Crystal, Symmetry, Case, Method, Result
Zr2Hf3Ge3, #193, "As substituting for Ge, 1-in-12 replacement", DFT-r2SCAN, lattice parameter along the a axis 8.007 Å; c-axis lattice parameter 5.557 Å; average distance from the dopant site to its 11 nearest neighbors 2.942 Å; lattice volume change on a per-atom basis -0.138 %
Bi2MgO6, #136, "Re substituting for Bi, 1-in-8 replacement", DFT-r2SCAN, lattice parameter along the a axis 4.836 Å; c-axis lattice parameter 9.800 Å; average distance from the dopant site to its 6 nearest neighbors 1.900 Å; lattice volume change on a per-atom basis 0.103 %
Sn3O4, #14, "Li substituting for Sn (3-fold site), Li doping level: 8.33%", r2SCAN+D3(BJ), lattice parameter along the a axis 7.821 Å; lattice parameter b 4.797 Å; c-axis lattice parameter 5.830 Å; average distance from the dopant site to its 3 nearest neighbors 1.860 Å; lattice volume change on a per-atom basis -3.863 %
BiSeI, #11, -, r2SCAN+D3(BJ), lattice parameter along the a axis 6.810 Å; lattice parameter b 4.225 Å; c-axis lattice parameter 7.527 Å; β (conventional cell) 92.45 °
SbBrCl3, #1, -, r2SCAN+D3(BJ), lattice parameter along the a axis 6.809 Å; lattice parameter b 6.867 Å; c-axis lattice parameter 7.634 Å
Cs2HfF4Cl2, C2/m, -, DFT-HSE06, lattice parameter along the a axis 13.26 Å; lattice parameter b 6.550 Å; c-axis lattice parameter 5.538 Å
MnCl2Br2, #2, "Bi substituting for Mn, 1-in-6 replacement", r2SCAN+rVV10, lattice parameter along the a axis 6.208 Å; lattice parameter b 6.723 Å; c-axis lattice parameter 7.110 Å; average distance from the dopant site to its 6 nearest neighbors 2.780 Å; lattice volume change on a per-atom basis 5.427 %
Ni2Co2Fe, #107, "Pd substituting for Co (next to 8 Co and 4 Fe), 1-in-18 replacement", DFT-r2SCAN, lattice parameter along the a axis 2.486 Å; c-axis lattice parameter 17.74 Å; average distance from the dopant site to its 12 nearest neighbors 2.549 Å; lattice volume change on a per-atom basis 1.034 %
BiSb5Te9, #156, "Cd substituting for Bi, 1-in-4 replacement", r2SCAN+D3(BJ), lattice parameter along the a axis 4.283 Å; c-axis lattice parameter 30.82 Å; average distance from the dopant site to its 6 nearest neighbors 3.058 Å; lattice volume change on a per-atom basis -1.394 %
AlGa3P2Sb2, #35, -, DFT-r2SCAN, lattice parameter along the a axis 8.186 Å; lattice parameter b 8.191 Å; c-axis lattice parameter 5.821 Å
SnPt6Ti, #123, -, DFT-r2SCAN, lattice parameter along the a axis 3.967 Å; c-axis lattice parameter 7.980 Å
Zn3Ga2Ge3N8, Cmm2, -, DFT-r2SCAN, lattice parameter along the a axis 6.379 Å; lattice parameter b 6.383 Å; c-axis lattice parameter 9.085 Å
Cr5B6, #65, "Mn substituting for Cr (site 2 of 3), 1-in-20 replacement", DFT-PBEsol, lattice parameter along the a axis 2.911 Å; lattice parameter b 20.69 Å; c-axis lattice parameter 2.883 Å; average distance from the dopant site to its 7 nearest neighbors 2.134 Å; lattice volume change on a per-atom basis -0.122 %
Au5AgGa, P4/mmm, -, DFT-r2SCAN, lattice parameter along the a axis 4.170 Å; c-axis lattice parameter 7.246 Å
Sn3GeSi2, #8, "As substituting for Sn (site 2 of 6), 1-in-18 replacement", DFT-r2SCAN, lattice parameter along the a axis 14.06 Å; lattice parameter b 4.277 Å; c-axis lattice parameter 12.11 Å; average distance from the dopant site to its 4 nearest neighbors 2.535 Å; lattice volume change on a per-atom basis -0.385 %
fergusonite YNbO4, C2/c, "Au substituting for Nb, 1 in 8", DFT-r2SCAN, lattice parameter along the a axis 6.979 Å; lattice parameter b 10.95 Å; c-axis lattice parameter 5.075 Å; average distance from the dopant site to its 4 nearest neighbors 1.987 Å; lattice volume change on a per-atom basis 0.018 %
AlCuSe2, #160, "Pb substituting for Al, 1-in-7 replacement", DFT-r2SCAN, lattice parameter along the a axis 4.010 Å; c-axis lattice parameter 19.59 Å; average distance from the dopant site to its 4 nearest neighbors 2.936 Å; lattice volume change on a per-atom basis 4.114 %
Hg6SSe2Te3, #1, -, DFT-r2SCAN, lattice parameter along the a axis 4.468 Å; lattice parameter b 8.959 Å; c-axis lattice parameter 10.03 Å
beta-AlAgO2, -, "S substituting for O (3-fold site), 1-in-16 replacement", DFT-HSE06, lattice parameter along the a axis 5.443 Å; lattice parameter b 7.109 Å; c-axis lattice parameter 5.511 Å; average distance from the dopant site to its 2 nearest neighbors 2.251 Å; lattice volume change on a per-atom basis 3.691 %
monoclinic Co2NiSe4, #12, -, DFT-r2SCAN, lattice parameter along the a axis 12.11 Å; lattice parameter b 3.536 Å; c-axis lattice parameter 6.110 Å; crystal density 7.151 g/cm^3; mean NN distance 2.377 Å; β (conventional cell) 119.0 °
Ti2HfC2, #166, -, DFT-r2SCAN, lattice parameter along the a axis 3.163 Å; c-axis lattice parameter 22.76 Å; crystal density 7.535 g/cm^3; mean NN distance 2.150 Å; minimum nearest-neighbour distance 2.109 Å
HfBa2Te4, #11, -, DFT-r2SCAN, lattice parameter along the a axis 7.896 Å; lattice parameter b 7.838 Å; c-axis lattice parameter 9.738 Å
Ta2AuAl, Immm, "Cu substituting for Au, 1 in 9", DFT-r2SCAN, lattice parameter along the a axis 3.907 Å; lattice parameter b 3.911 Å; c-axis lattice parameter 8.718 Å; average distance from the dopant site to its 12 nearest neighbors 2.840 Å; lattice volume change on a per-atom basis -0.633 %
Nb2Ta3V2C7, #160, "O substituting for C (site 3 of 7), O doping level: 14.3%", DFT-r2SCAN, lattice parameter along the a axis 3.117 Å; c-axis lattice parameter 53.47 Å; average distance from the dopant site to its 6 nearest neighbors 2.347 Å; lattice volume change on a per-atom basis 1.359 %
Ni2ScB, #153, -, DFT-r2SCAN, lattice parameter along the a axis 4.850 Å; c-axis lattice parameter 7.089 Å
PtCo2Hf5, #69, "Pd substituting for Pt, 1-in-4 replacement", DFT-r2SCAN, lattice parameter along the a axis 9.047 Å; lattice parameter b 9.768 Å; c-axis lattice parameter 13.01 Å; average distance from the dopant site to its 10 nearest neighbors 2.942 Å; lattice volume change on a per-atom basis 0.003 %
Mo2TiS6, #8, -, r2SCAN+D3(BJ), lattice parameter along the a axis 12.21 Å; lattice parameter b 3.213 Å; c-axis lattice parameter 9.581 Å
Sc4AgGa2Al, R-3m, -, DFT-r2SCAN, lattice parameter along the a axis 4.771 Å; c-axis lattice parameter 23.45 Å
MnZnAsO, #99, -, DFT-r2SCAN, lattice parameter along the a axis 3.911 Å; c-axis lattice parameter 9.351 Å
TeAsI, #11, -, HSE06+D3, lattice parameter along the a axis 7.024 Å; lattice parameter b 4.031 Å; c-axis lattice parameter 7.048 Å; crystal density 5.486 g/cm^3; mean NN distance 2.800 Å; β (conventional cell) 92.03 °
SnS2, #141, "As substituting for Sn, 1-in-8 replacement", DFT-r2SCAN, lattice parameter along the a axis 7.337 Å; c-axis lattice parameter 10.37 Å; average distance from the dopant site to its 6 nearest neighbors 2.509 Å; lattice volume change on a per-atom basis -1.780 %
cubic TiSrO3, -, "Zn substituting for Ti, 1-in-8 replacement", DFT-r2SCAN, lattice parameter along the a axis 3.914 Å; average distance from the dopant site to its 6 nearest neighbors 2.011 Å; lattice volume change on a per-atom basis 0.514 %